* ordered Cs0.5Rb1.5PdH4 in P-4, under 1 GPa: HSEsol calculated minimum direct band gap 4.244 eV